Crystal  Symmetry  System  Theory  Energy of on-top H relative to its most favourable other adsorption site in the random phase approximation [eV]  RPA site-preference energy of CO (top minus best other site) [eV]
Ca2 Mg1 Pd2(112)  Immm  sites: 2  the study of adsorption in the RPA (on RPBE's orbitals and structures)  -0.05  -0.06
Al1 Li4 Mg1 Pd4(010)  Cmmm  sites: 2  the study of adsorption in the RPA (on RPBE's orbitals and structures)  -0.33  0.22
RuCu  R-3m  (0001) surface, sites: 2  the study of adsorption in the RPA (on RPBE's orbitals and structures)  0.69  -0.26
Ca1 Pd2 Si2(112)  I4/mmm  sites: 2  the study of adsorption in the RPA (on RPBE's orbitals and structures)  -0.41  -0.05
Ni3GaGeSi4  P3m1  (0001) surface, sites: 2  the study of adsorption in the RPA (on RPBE's orbitals and structures)  -0.09  -0.13